First-principles data

r2SCAN meta-GGA predicts that neutral antisite S on the Hf sublattice in a sheet of Hf$_{2}$S$_{6}$Ti (simulation box of 36 atoms) (remark: doubtful) has an EA of 5.3 eV.
DFT (PBEsol) predicts that KRbCdCl₂Br₂ in Cmcm has an atomic volume of 32 Å3/atom.
DFT-LDA gives the (101) surface of Li6S2Se in I4/mmm (15.8 Å film) (remark: doubtful: it includes the strain energy of another functional's geometry) a surface energy γ of 0.6 J m⁻².
r2SCAN meta-GGA predicts that a (001) slab of Br$_{6}$K$_{2}$Os in C2/m, monoclinic (11.9-Å-thick slab) has an EA of 5.0 eV.
DFT (PBEsol) gives neutral antisite Ag on the Rb sublattice in AgF$_{6}$Rb$_{2}$Sc in Fm$\bar{3}$m, cubic (30-site supercell, all Δμ = 0 relative to the elemental phases) (remark: doubtful: the cell's symmetry or starting geometry may have kept it from a lower structure) an E$_{form}$ of 5.0 eV.
N12 gives a neutral missing Hf atom in Co$_{4}$HfZr$_{3}$ in Pmmm, orthorhombic (32-site supercell, all Δμ = 0 relative to the elemental phases) (remark: doubtful: it includes the strain energy of another functional's geometry) an E$_{form}$ of 1.5 eV.
DFT (PBEsol) predicts that neutral antisite Ru on the Cu sublattice in CoCuRu$_{2}$ in P$\bar{6}$m2, hexagonal (simulation box of 36 atoms) (remark: doubtful) has a total magnetic moment per cell of 8.349 Bohr magnetons.
DFT (PBEsol) gives Co substituting for Cu (site 2 of 2) in MgCu2Zn10 in P-1 (1 in 4) an electronic DOS in a window of about ±0.4 eV centered on the Fermi energy of 0.313 states/eV per atom.
DFT-LDA gives a sheet of TaSn3S4Se4 in Pm (1 layer) an electron work function of 5.8 eV.
HSE06 hybrid DFT gives a (101) slab of Fe$_{4}$RuZr$_{5}$ in P4/mmm, tetragonal (6.2-Å-thick slab) a calculated band gap E$_{g}$ of 0.0 eV.
r2SCAN meta-GGA gives substitutional Al on the B site (site 2 of 2) in beta-B$_{4}$HgO$_{7}$ (1-in-16 replacement) a ΔE$_{sub}$ of -0.7 eV.
rev-vdW-DF2 predicts that rock-salt BaO in Fm-3m has an E$_{form}$ of -2.8 eV per atom. As measured, it has a formation enthalpy of -554 kJ/mol, or -2.87 eV/atom (298 K).
r2SCAN meta-GGA gives the (110) surface of Ta8Sn in I4/mmm (13.9 Å film) an average nearest-neighbor distance of 2.821 angstrom, a separation of the film's two opposite outermost atomic planes of 11.50 angstrom and a shortest interatomic distance of 2.751 angstrom.
HSE06+D3 gives a sheet of NaH2I in P21/m (2 layers) (remark: doubtful: the cell may not be fully relaxed) an EA of 1.1 eV.
SevenNet-l3i5 (machine-learned potential) gives AgInTi in C2/m, monoclinic an atomic volume of 19 Å3/atom.
HSE06 hybrid DFT predicts that the (110) surface of Ag2ZnF5 in Cmcm (8.0 Å film) has an EA of 7.3 eV.
HISS predicts that a (110) film of MgGeO3 (about 8 Å thick, with S for the outermost O) has a calculated band gap E$_{g}$ of 2.3 eV.
PET-MAD-S 1.6 (machine-learned potential) predicts that a neutral missing Sn atom in Ge$_{7}$Sn in P$\bar{4}$m2, tetragonal (32-atom cell, Ge-rich growth conditions) has an E$_{form}$ of 2.5 eV.
r2SCAN+rVV10 predicts that P substituting for In in corundum-type In2O3 in R-3c (1 in 16) has a ΔE$_{sub}$ of 2.4 eV.
PBEsol+DMFT gives substitutional Ni on the Fe site in L12 FePd$_{3}$ in Pm$\bar{3}$m, cubic (1-in-8 replacement) a maximum dynamically screened moment of a d shell in the paramagnetic state of 2.989 Bohr magnetons and a largest instantaneous d-shell magnetic moment of 3.098 Bohr magnetons.
r2SCAN+SOC predicts that the (110) surface of Tl3In2I5 in C2/m (9.2 Å film) (remark: doubtful: it includes the strain energy of another functional's geometry) has a surface energy γ of 0.1 J m⁻².
PET-OMat-S (machine-learned potential) predicts that Ge$_{3}$Pd$_{5}$Pt in Amm2, orthorhombic has a polycrystalline transverse sound velocity of 1.801 km/s and a θ$_{D}$ from the mean sound velocity of 242.8 K.
HLE17 predicts that Cu$_{2}$Hf in P6/mmm, hexagonal has an electronic DOS in a window of about ±0.2 eV centered on the Fermi energy of 0.496 states/eV per atom and a Fermi-surface average of v$_{F}$ of 4.281 10⁵ m/s.
rSCAN gives CaO$_{6}$SrZr$_{2}$ in Pmn2$_{1}$, orthorhombic an energy at which optical absorption first reaches 10 per micrometre of 4.831 eV, a reflectance R at λ = 589 nm of 12.84 %, a real refractive index (589 nm) of 2.117, an optical constant k at λ = 589 nm of 0.000, a real refractive index (193 nm) of 2.461 and an optical constant k at λ = 193 nm of 1.111.
HSE06 hybrid DFT gives a (110) slab of O$_{8}$Pb$_{2}$Ti$_{3}$ in C2/m, monoclinic (5.3-Å-thick slab) a calculated band gap E$_{g}$ of 4.2 eV.
DFT-LDA gives CrMo$_{4}$Nb in P4/mmm, tetragonal an electronic DOS in a window of about ±0.2 eV centered on the Fermi energy of 0.662 states/eV per atom.
r2SCAN+rVV10 predicts that a neutral In vacancy (site 1 of 2) in Cu2In2SiS6 in Cc (44-atom cell, from the pure elements) (remark: doubtful: it includes the strain energy of another functional's geometry) has an E$_{form}$ of 3.3 eV.
DFT (PBEsol) gives Ga$_{2}$Ni$_{8}$Sb in C2/m, monoclinic an electronic DOS in a window of about ±0.4 eV centered on the Fermi energy of 0.916 states/eV per atom, a polycrystalline shear modulus in the Voigt-Reuss-Hill approximation of 62.82 GPa, an E$_{Hill}$ of 170.0 GPa, a VRH Poisson's ratio of 0.353, a v$_{L}$ (polycrystal) of 5.407 km/s and a polycrystalline transverse sound velocity of 2.576 km/s.
HSE06 hybrid DFT gives a neutral missing Au atom (10-fold site) in Au$_{10}$CaPd$_{2}$ in P$\bar{1}$, triclinic (simulation box of 26 atoms) an electronic DOS in a window of about ±0.4 eV centered on the Fermi energy of 0.291 states/eV per atom.
r2SCAN meta-GGA predicts that Cu$_{6}$Pt$_{5}$Zn in Immm, orthorhombic has an atomic volume of 13 Å3/atom.
r2SCAN meta-GGA gives a (110) slab of Al$_{4}$CuNi$_{5}$ in P4/mmm, tetragonal (6.1-Å-thick slab) a surface energy γ of 1.8 J m⁻².
r2SCAN meta-GGA predicts that neutral antisite Sc on the Al sublattice in Al$_{4}$ScTa in F$\bar{4}$3m, cubic (simulation box of 24 atoms) has an electronic DOS in a window of about ±0.4 eV centered on the Fermi energy of 0.378 states/eV per atom.